Calculated properties

RPBE gives a Ga dangling bond (two Sb and one O neighbours) near the interface of Al2O3 on Ga-terminated GaSb(001) (0.2 Å into the GaSb from interface 1, the upper cation-terminated (001) face of GaSb against Al2O3, total charge 0, reaction: Ga• + H2O → Ga-OH + H) (remark: one path at one site in one model; the released atom ends up bonded, not free; the reactants have a lower arrangement; the products have a lower arrangement; not checked against measurements) a reaction energy, ΔE of -0.16 eV.

G₀W₀@r2SCAN + r2SCAN relaxation energies predicts that an Ag interstitial (Ag_i) in bromellite (beryllium oxide) (remark: a lower state may be missing; less sure for a partly filled d or f shell; the carriers may be the host's own; an unsure finite-size correction; the host's gap may be too narrow; not converged with the cell's size; not checked against measurements) has a (2+/1+) level relative to the valence band maximum of 2.24 eV.

transition-state theory on HSE06-D3(BJ)//r2SCAN+rVV10 gives the reaction O-Co(MeCp)* + H2O → O-Co(OH)* + MeCpH (co-reactant's ligand exchange; following O-H* + Co(MeCp)2 → O-Co(MeCp)* + MeCpH; the grafted Co is bonded to one O and one OH of the surface) on low-cristobalite SiO2(101) with 4.9 single silanol groups per square nanometre (1.63 nm² slab cell) (remark: r2SCAN+rVV10 missed its lab check on barriers; a higher saddle may lie on the way; a spin crossing wasn't calculated; the products lie above the transition state; the reference surface relaxed to a lower form) a log10 r (r in s⁻¹ per free site), from the gas phase at 1 Torr and 100 °C of -3.3, a log10 r (r in s⁻¹ per free site), from the gas phase at 1 Torr and 200 °C of -2.3, a log10 r (r in s⁻¹ per free site), from the gas phase at 1 Torr and 300 °C of -1.6, a log10 r (r in s⁻¹ per free site), from the gas phase at 1 Torr and 400 °C of -1.2, a log10 of the rate constant in s⁻¹ from the adsorbed state at 100 °C of 3.6 and a log10 of the rate constant in s⁻¹ from the adsorbed state at 200 °C of 5.5.

LAK on r2SCAN geometries predicts that an O atom (bonded to 2 Ga and 3 Zn; to 2 Ga and 2 Zn without the defect; 3.16 Å from the defect) at an O vacancy with one H 2.7 Å away (charge -1; as H on metal; the missing O was bonded to 1 In and 3 Zn; the metals nearest to the vacant site are In at 1.4 Å, Zn at 2.2 Å, Zn at 2.4 Å, Zn at 3.0 Å and In at 3.2 Å) in amorphous InGaZnO4 (a-InGaZnO4) (remark: such values missed their lab check; a learned potential made the glass; metals trap two of the electrons, and in HSE06 such forms are almost never as stable as charge +1; includes a lasting rearrangement of the glass) has a C_Q (e²qQ/h) of ¹⁷O of -1.99 MHz.

PBEsol at r2SCAN's lattice predicts that a N–Si defect pair (NO–SiHf) in hafnon (hafnium silicate) (charge 0, Cs symmetry, local vibrational mode: the 2nd highest of 3, mostly of atoms other than the defect's Si and N, in a phonon gap) (remark: its lab check passed, but had no case like this; may depend on the cell's size and k-points) has a harmonic vibrational frequency of 788 cm-1.

DFT (r2SCAN) gives hydrogen interstitial (H_i) in amorphous Sn-Zn oxide with Sn:Zn = 1:2 (simulation cell of 154 atoms, sample ID 3, Fermi level at the conduction band bottom, energies vs. ½H2) (remark: a learned potential made the glass; not checked against measurements; includes a lasting rearrangement of the glass) a formation energy of the charge -1 defect at its most stable site as an OH group with two electrons trapped alongside of -0.08 eV.

hybrid DFT (HSE06) gives Y/W co-doped tetragonal ZrO2 (P42/nmc) with 6.25% Y and 3.12% W on the cation sites (relaxed lattice parameters and positions (zero stress), one Zr29Y2WO64 SQS, no configurational averaging) (remark: not checked against measurements) an average high-frequency dielectric constant ε_∞ of 4.70.

DD-r2SCAN + one-dimensional multiphonon theory with HSE06 coupling predicts that interstitial H in BN (F-43m) (net spin 1 μB at charge 0 and 0 μB at charge -1, in a metastable form at charge 0) (remark: depends on where the coupling is taken; such values missed their lab check badly, and real capture can be far faster) has a direct nonradiative multiphonon electron capture cross section at T = 300 K, initial charge state 0 of 2.9e-17 cm².

RPBE//rev-vdW-DF2 predicts that the elementary step HI_ad → H_ad + I_ad on the Ir(111) surface in the presence of 2.9 coadsorbed CH2CHCH2 per nm² (simulation cell of 1.03 nm² in the surface plane) (remark: an adsorbed state may be short-lived; no saddle, as the path falls straight to the products) has a proposed-path barrier height above the adsorbed initial state of 0.26 eV.

LC-ωPBE-D3(BJ)/SMD//B3LYP-D4 gives the aqueous cleavage of the Ge-Ge bond of GeH3-GeH3 (a cluster model of germanium) by acid hydrolysis with H3O⁺ (microsolvated by 3 additional H2O, c(etchant) = 1 mol/L, direct path without an adduct) (remark: this method missed its lab check; ωB97M-V's barriers for Ge and SiGe are far above those from measured etch rates) an activation free energy at 25 °C (largest rise from the reactants or any earlier minimum) of 201.4 kJ/mol and a base-10 logarithm of the per-bond Eyring rate in s⁻¹ at 25 °C and an etchant concentration of 1 mol L⁻¹ of -22.5.

r2SCAN ΔSCF on r2SCAN+rVV10 geometries predicts that a surface Al atom (bonded to 8 Al, and to Ru of the adsorbate; 0.2 Å above the adsorbate-free surface's top heavy atom) beside the adsorbed product of the step RuCp2 → Ru(C5H5)* + C5H5* on clean Al(111) (coverage 0.91 × 10¹⁴ cm⁻²) (remark: its lab check passed, but had no case like this; the product may have lower forms) has a binding energy of the Al 2p3/2 photoemission line (zero at the Fermi level, calibrated using one measured line) of 72.78 eV, a XPS chemical shift of Al 2p3/2 from the substrate component of 0.13 eV, an initial-state term of ΔE_B(Al 2p3/2) relative to the substrate line of 0.18 eV and an Al 2p3/2 final-state shift vs. the substrate line of -0.05 eV.

LAK with a full core hole on r2SCAN geometries predicts that an O atom (of a hydroxyl; neighbours Ga at 1.85 Å (which has 4 O), Ga at 2.09 Å (5 O); H at 0.987 Å; 0.99 Å from the defect) at interstitial H (charge +1; as a hydroxyl; nearest metals Ga at 2.3 Å, Ga at 2.4 Å, Ga at 2.6 Å, Zn at 2.6 Å and Zn at 3.0 Å) in amorphous Ga-Zn-O with Ga:Zn = 2:1 (remark: such values missed their lab check; a learned potential made the glass) has an O K-edge NEXAFS onset shift referenced to the same atom without the defect of 1.28 eV and a centre-of-gravity shift of the O K-edge absorption spectrum with respect to the same atom in the defect-free cell of 0.41 eV.

hybrid DFT (HSE06) gives an O vacancy near the interface of a Hf0.5Zr0.5O2 and SiO2 bilayer on Si(001), Hf0.5Zr0.5O2 outermost (0.9 Angstrom into the amorphous SiO2 layer from interface 2, the first SiO2–Hf0.5Zr0.5O2 interface, site bonded to 1 Si + 1 Zr) (remark: one site in one model; this method missed its lab check) an isotropic hyperfine coupling constant A_iso of the 29Si nucleus with the most spin density, charge state +1 of -893.6 MHz.

DFT (r2SCAN) gives an O atom (bonded to 1 In and 3 Zn; 2.99 Å from the defect) at an O vacancy holding one H (charge +1; as H on metal; the missing O was bonded to 3 In and 1 Zn; nearest metals Zn at 2.0 Å, In at 2.3 Å, In at 2.4 Å, In at 2.8 Å and In at 2.8 Å) in amorphous indium gallium zinc oxide with an atomic ratio of In:Ga:Zn = 5:1:6 (remark: not checked against measurements; a learned potential made the glass; without the cell's charged background, about 0.2 eV higher per unit of positive charge; with the core hole its sign may differ) an initial-state chemical shift of the O 1s binding energy from its mean in the defect-free film of -0.20 eV and an initial-state O 1s core-level binding energy shift relative to the same atom in the defect-free structure of -0.05 eV.

DFT (r2SCAN) predicts that a near-interface O vacancy in Al2O3/4H-SiC(0001) (depth 0.8 Å from interface 1 into amorphous Al2O3, 4H-SiC Si face (0001)) (remark: one site in one model; one charge is only metastable; the glass itself may hold the carrier; includes a wider rearrangement of the stack; the same calculation in HSE06 missed its lab check) has a position of the 0/-2 charge transition level relative to the valence-band maximum of 4H-SiC of 3.16 eV.

r2SCAN with semicore states predicts that an O atom (bonded to 4 In at 2.08 to 2.39 Å) in amorphous indium gallium zinc oxide with an atomic ratio of In:Ga:Zn = 10:1:1 (pristine structure from quench run 5) (remark: such values missed their lab check; a learned potential made the glass; the sign means little, as η is near 1) has a C_Q (e²qQ/h) of ¹⁷O of -2.23 MHz.

RPBE molecular dynamics predicts that one impact of a neutral 25 eV Ar atom on single WSe2 sheet (normal incidence, impact line 1.12 Å from a top Se atom and 1.16 Å from a W atom 1.7 Å below the top, slab at 0 K) (remark: not checked against measurements; one trajectory, not a mean) has a number of slab bonds that remain broken of 0.00.

transition-state theory on PBEsol with r2SCAN+rVV10's prefactor gives a single Rh adatom on Os(0001) (remark: the same calculation in r2SCAN+rVV10 missed its lab check on barriers) a per-path rate constant for hopping in the lowest-barrier direction at 25 °C of 16000 s⁻¹, a per-path rate constant for hopping in the lowest-barrier direction at 100 °C of 760000 s⁻¹, a per-path rate constant for hopping in the lowest-barrier direction at 250 °C of 6.3e+07 s⁻¹ and a per-path rate constant for hopping in the lowest-barrier direction at 400 °C of 7.3e+08 s⁻¹.

TASK on r2SCAN geometries gives wz-CdS (P6_3mc) with 1.39% Al substitution on the Cd sublattice, 2.8×10²⁰ cm⁻³ (periodic dopant array, charge state q = 0, cell fixed to the undoped r2SCAN+rVV10 lattice, no SOC) (remark: not checked against measurements) a doping-induced valence band edge shift (aligned at the host cores) of -0.027 eV, a band-unfolding weight of the VBM state of 97 %, a VBM weight on Al of 0.0 %, a host-core-aligned shift of the conduction band minimum (CBM) with doping of -0.046 eV, an unfolded spectral weight of the conduction band minimum of 99 % and a CBM weight on Al of 0.4 %.

r2SCAN+rVV10 predicts that anatase-phase TiO2 with 2 Gd substituted for Ti and 1 O atom removed in a cell of 8 formula units (most stable arrangement identified, P1 cell fully relaxed at 0 GPa, ideal anatase axis convention with a ≤ b) (remark: this method missed its lab check; the anatase cell is probably only metastable; the anatase cell is partly reconstructed) has a soft-mode frequency ω_s in the b direction of 207 cm-1, a soft-mode share of the a-axis lattice permittivity of 0.15 and a fractional soft-mode contribution to ε_ion along c of 0.14.

r2SCAN+rVV10//rev-vdW-DF2 gives the reaction 13/2 [AlH(CH3)2]2(g) + [NiCl2]2(g) → Ni2Al3(s) + 6 Al(CH3)3(g) + 4 Al(CH3)2Cl(g) + 13/2 H2(g) (remark: this method missed its lab check, putting depositions too far uphill) a ΔE_rxn (electronic) of -4.32 eV, a ΔG_rxn (200 °C, each gas at 1 bar) of -10.59 eV, a ΔG_rxn (300 °C, each gas at 1 bar) of -11.78 eV and a ΔG_rxn (400 °C, each gas at 1 bar) of -12.98 eV.

hybrid DFT (HSE06) predicts that Ga_i near the a-Al2O3/a-InGa3Zn2O8 interface (1.3 Å into the amorphous InGa3Zn2O8 from interface 1, bonded to 4 O at charge +3, bonded to 1 Ga + 3 O at charge +1) (remark: one site in one model; a metastable level; includes a wider rearrangement of the stack; the defect moves or rebonds away from this site; not converged with the cell's size; an unsure charge correction; this method missed its lab check) has a defect level (+2/+1) above E_V of a-InGa3Zn2O8 of 2.34 eV, an E_c − E(+2/+1), amorphous InGa3Zn2O8 of 0.52 eV, a defect level (+2/+1) above E_V of a-Al2O3 of 2.06 eV and an E_c − E(+2/+1), amorphous Al2O3 of 3.38 eV.

LAK on r2SCAN geometries gives wurtzite CdS (P63mc) with In on 6.25% of the Cd sites (1.2×10²¹ cm⁻³) (periodic array of neutral dopants, at the undoped r2SCAN+rVV10 lattice, no spin-orbit coupling) (remark: not checked against measurements) a calculated undoped host band gap of 2.002 eV.

dielectric-dependent r2SCAN hybrid on r2SCAN geometries gives the P vacancy at the P core of the 30° Shockley partial in indium phosphide (F-43m, cubic) (Burgers vector 1/6⟨112⟩, line along ⟨110⟩, glide plane (111), core structure: glide set, with its core atoms paired along the line, one defect per 16.7 Å of line) (remark: the same calculation in r2SCAN missed its lab check in Si; includes the potential of a charged line, which depends on the cell) a defect–dislocation interaction energy at E_F = E_g/2 above the VBM, attraction counted as positive, charge -1 at the core and +1 in bulk of 1.15 eV.